When a Hf atom (in C9H17HfN2; bonded to 2 N and 5 C, and to N of the surface) of the adsorbed product of the step HfCp(NMe2)3 → Hf(C5H5)(NMe2)2* + NMe2* on bare, unpassivated (100) TiN (coverage 0.86 × 10¹⁴ cm⁻²) is calculated with r2SCAN on r2SCAN+rVV10 geometries (remark: the program warned about the relaxation's electronic state; the product may have lower forms), the ground-state Bader charge of Hf is 2.06 e, the final-state partial charge on Hf from Bader analysis, including the charge of the core hole is 1.74 e and the core-hole-induced increase in the adsorbate's Bader electron count (overestimates CT) is 1.17.
We ran HISS on selenium at the oxygen position in corundum (Al2O3) (overall spin moment 1 μB when the defect charge is +5, 0 μB when it is +4) (remark: it has rearranged away from the named sites; an unsure charge correction; such barriers missed their lab check, and real ones can be far lower) and found that its classical activation energy for hole capture at charge +4, from the CC diagram is 0.01 eV and its Marcus-theory energy barrier to hole capture, initial charge +4 is 0.01 eV.
We ran r2SCAN+rVV10 on the reaction Si3H8 → SiH(SiH3)2* + H* (opening one of the surface's Si-O bonds) on dried amorphous SiO2 surface exposing strained Si sites (free OH density 1.4 nm⁻²) (simulation cell cross-section 1.45 nm²) (remark: one patch of a glass that a learned potential made; the slab has a lower form) and found that its length of the new Si-O bond in the product is 1.67 angstrom and its length of the new H-Si bond in the product is 1.45 angstrom.
When Zn/O co-substituted zinc-blende GaN with cation-site Zn and anion-site O fractions of 4.17% and 4.17% respectively (zero stress, one Ga46Zn2N46O2 special quasirandom structure (SQS)) is calculated with DFT (r2SCAN) (remark: not checked against measurements), the unit-cell dimension a is 4.503 angstrom.
When HfCl4 adsorbed on a full inhibitor layer of bis(dimethylamino)dimethylsilane (bound by SiMe2(NMe2)2 + H* → SiC4H12N* + C2H7N; 2.0 per nm²) on β-Si3N4(0001) with 6.0 OH/nm² and 6.0 NH/nm² (surface cell area 1.50 nm², p = 10 Pa) is calculated with transition-state theory on r2SCAN+rVV10 (remark: not checked against measurements; the slab has a lower form; with estimated vibrations), the log10 of the equilibrium fractional coverage of the molecular (non-dissociated) precursor state at 250 °C, ignoring its reactions is -6.1.
When a vacuum-separated HfO2 (112) slab containing 8 cation planes and constructed from the tetragonal structure (space group P42/nmc) (indices for (a, b, c) = (3.6, 3.6, 5.2) Å, 1 HF(ads) per 36 Å² on each side) is calculated with r2SCAN+rVV10 (remark: not checked against measurements; it may have no barrier to the lower form; sensitive to the arrangement of H; only metastable), the magnitude of the vacuum-level step across the film is 0.00 eV and the shift in bulk-based ionization potential from the bare-slab value (averaged over both surfaces) is 2.48 eV.
We ran rev-vdW-DF2 on the reaction MoH(Cp)* → Mo(Cp)* + H* on Mo(321) and found that its Mo-H bond length in the transition state (breaking bond) is 2.37 angstrom, its ν_imag of the transition state (magnitude, slab frozen) is 565 cm^-1, its net Bader charge on the adsorbate in the activated complex is -1.41 e and its ZPE difference between transition state and initial state is -0.07 eV.
When lanthanum-doped zinc blende AlN, 16.7 at.% on the cation sublattice (zero stress, one Al40La8N48 special quasirandom structure (SQS)) is calculated with r2SCAN+rVV10, the Q_Bader(Al), mean is 2.48 e, the Q_Bader(La), mean is 1.78 e and the Q_Bader(N), mean is -2.36 e.
When a Mo atom (in Cl3MoO; bonded to O and 3 Cl, and to Ni and Al of the surface) of reacted MoOCl4 (split into Cl3MoO (on Al and Ni) and Cl (on Al and Ni)) on bare, unpassivated (110) NiAl (coverage 1.08 × 10¹⁴ cm⁻²) is calculated with PBEsol ΔSCF on r2SCAN+rVV10 geometries (remark: its lab check passed, but had no case like this; its calibration, in a metal, may not carry over; other products may be lower; less sure for a transition metal in a compound), the Fermi-referenced Mo 3d5/2 XPS binding energy calibrated to a single measured peak is 228.81 eV.
We ran ωB97M-V//ωB97X-D3(BJ) on loss of neutral NO on electron ionization of gas-phase Co(NO) to leave Co⁺ and 2 free electrons (remark: not checked against measurements; a ground state's spin is unsure; spin-contaminated; lacks the spin-orbit correction) and found that its thermochemical reaction threshold ΔE(0 K) is 8.56 eV.
When one B atom on free-standing monolayer h-BN with a single N vacancy (the relaxed defect's two sides differ, and one is called the upper, where it lands from above) is calculated with HSE06-D3(BJ) on r2SCAN+rVV10 geometries, the calculated Γ-point band gap (71-atom sheet supercell) is 2.84 eV.
We ran DFT (LDA) on Ga-doped polar orthorhombic Hf0.5Zr0.5O2 (Pca2₁) with Ga on 12.5% of cation sites and charge-compensating vacancies on 3.12% of O sites (ε_biax = +2%, (001) film, one Hf14Zr14Ga4O62 SQS, monodomain, axes: 1 long, 3 along P (P = 0 in fluorite)) (remark: not checked against measurements; the polar phase is strongly distorted) and found that its stiffness coefficient C44 is 68 GPa, its stiffness coefficient C55 is 47 GPa and its stiffness coefficient C66 is 72 GPa.
When one Mo atom replacing one Si atom 3.2 Å under the Si-terminated (110) face of Mo3Si is calculated with r2SCAN+rVV10 on rescaled rev-vdW-DF2 geometries (remark: the same calculation in rev-vdW-DF2 missed its lab check on pure metals), the E_sub (Mo replacing Si, solid Mo and Si as references) is 2.34 eV.
We ran HSE06 on r2SCAN geometries on an O atom (bonded to 1 In, 1 Ga and 1 Zn; 3.98 Å from the defect) at interstitial H (charge +1; as a hydroxyl; nearest metals Ga at 2.5 Å, Zn at 2.5 Å, Zn at 2.5 Å, Zn at 2.6 Å and Ga at 3.0 Å) in amorphous InGaZnO4 (a-InGaZnO4) (remark: such values missed their lab check; a learned potential made the glass) and found that its ¹⁷O C_Q is 4.12 MHz.
When CH3N(CH)CH2CH(CH3)O* → CH3N(C)CH2CH(CH3)O* + H* on Ni(111) is calculated with optB88-vdW//rev-vdW-DF2 (remark: not checked against measurements), the reaction energy for separately adsorbed reactants and products is -0.78 eV.
We ran DFT-PBEsol on Hf-substituted perovskite BaTiO3 (6 Hf on Ti sites per 8 formula units) (1 SQS cell, unstressed, sp. gr. P4mm, apc ≤ bpc ≤ cpc) (remark: not checked against measurements; the cell is polar, so this may be a frozen ferroelectric's response; its symmetry isn't settled; includes local shifts around the defects) and found that its point-charge polarization with formal ionic charges is 7.8 μC/cm².